{"formula": "cubic B1 Ni6 Sn2(111) slab", "sg": "Fm-3m, no. 225", "case": "film thickness 17.4 Å", "xc": "MACE-MPA-0 (machine-learned potential)", "surface energy σ [J m⁻²]": 1.32}
{"formula": "tetragonal Au5 In1 Y4(110) slab", "sg": "P4/mmm, no. 123", "case": "film thickness 10.0 Å", "xc": "r2SCAN", "surface energy σ [J m⁻²]": 0.92}
{"formula": "orthorhombic Co2 Mo1(001) slab", "sg": "Cmcm, no. 63", "case": "film thickness 10.2 Å", "xc": "SevenNet-l3i5 (machine-learned potential)", "surface energy σ [J m⁻²]": 2.68}
{"formula": "orthorhombic Cu2 La2 O5(100) slab", "sg": "Pbam, no. 55", "case": "film thickness 10.8 Å", "xc": "PBEsol", "surface energy σ [J m⁻²]": 1.55}